## Sn8InCuAu6 (#164), neutral interstitial gold, 48-atom supercell
GGA-PBEsol results
density of states within about 0.4 eV of the Fermi level: 0.364 states/eV per atom

## InNi2La(11-20) surface (#166), film 6.6 angstroms in thickness
r2SCAN meta-GGA results
mean distance to the nearest neighbour: 2.572 Å
distance between the film's outermost nuclei: 4.673 Å
shortest distance between two atoms: 2.483 Å

## CoFe4(001) surface (#69), film 9.9 angstroms in thickness
r2SCAN+rVV10 results
work function: 5.0 eV

## AgCa2O6I (#146), palladium substitutional on silver, 1-in-4 replacement
r2SCAN meta-GGA results
net spin moment of the cell: 0.999 μB
largest spin moment on one atom: 0.773 μB

## Al2Co4NbTi (#123)
AM05 results
density of states within about 0.4 eV of the Fermi level: 0.708 states/eV per atom
spin polarisation near the Fermi level: 18.24 %
largest spin moment on one atom: 0.715 μB

## AgAu5(10-10) surface (#189), film 12.9 angstroms in thickness
r2SCAN meta-GGA results
surface energy: 1.1 J/m2

## SnNiLa3(10-10) surface (#194), film 19.2 angstroms in thickness
r2SCAN meta-GGA results
work function: 3.0 eV

## GaAl2AsSb2 (P3m1), S substituting for As (next to 4 Al), 1 in 8
r2SCAN meta-GGA results
remark: doubtful
net spin moment of the cell: 0.332 μB
largest spin moment on one atom: 0.018 μB

## Pb6ZnMgS6Se2 (#44)
HSE06 hybrid DFT results
mean distance from Zn to its 6 nearest neighbours: 2.774 Å

## AlGa3InP5 (#8)
r2SCAN meta-GGA results
hole mass (harmonic mean over directions): 0.397 m_e

## PdIr2Si2(100) surface (#127), film 17.5 angstroms in thickness
r2SCAN meta-GGA results
work function: 5.0 eV

## Fe6Ge2P(10-10) surface (#189), film 10.9 angstroms in thickness
r2SCAN meta-GGA results
net moment: 1.5 μB/atom

## Rh3Nb13 (#38), palladium substitutional on rhodium (next to 11 Nb and 3 Rh), 1-in-6 replacement
HSE06 hybrid DFT results
density of states within about 0.4 eV of the Fermi level: 0.652 states/eV per atom

## PdRbCsSe2 (#44)
GGA-PBEsol results
mean electron mass: 0.74 m_e

## Ta4W3Mo4 (C2/m)
GGA-PBEsol results
volume: 16 Å³/atom

## Pt4Ti2HfSb4 (#121), tantalum substitutional on titanium, 1-in-8 replacement
GGA-PBEsol results
remark: doubtful
net spin moment of the cell: 0.303 μB
largest spin moment on one atom: 0.070 μB

## VTiW2O8 (#25), neutral oxygen vacancy (next to 1 V and 2 W), 24-atom supercell
r2SCAN meta-GGA results
remark: doubtful
density of states within about 0.4 eV of the Fermi level: 0.307 states/eV per atom
spin polarisation near the Fermi level: 64.48 %
net spin moment of the cell: 5.992 μB

## Pt5ScGe (#123)
GGA-PBEsol results
volume: 16 Å³/atom

## Bi3Sb2Te2 (#12)
GGA-PBEsol results
volume: 34 Å³/atom

## CoCr3Nb2 (#166), copper substitutional on cobalt, 1-in-4 replacement
GGA-PBEsol results
substitution energy: 0.5 eV

## Y6Sb2AsTe3 (#2), neutral yttrium vacancy (next to 3 Sb and 3 Te), 36-atom supercell
r2SCAN meta-GGA results
density of states within about 0.4 eV of the Fermi level: 0.319 states/eV per atom

## Bi2Cu2CaO4Se2 (#139), neutral bismuth antisite on the copper site, vs. pure elements, 33 atoms/cell
PET-OMat-S (machine-learned potential) results
remark: doubtful: it includes the strain energy of another functional's geometry
defect formation energy: 1.3 eV

## AlYGe (#139), hafnium substitutional on yttrium, 1-in-10 replacement
HSE06 hybrid DFT results
remark: doubtful: it includes the strain energy of another functional's geometry
substitution energy: 0.9 eV

## Ni2PtCo2(001) surface (#12), film 12.1 angstroms in thickness
HSE06 hybrid DFT results
calculated band gap: 0.0 eV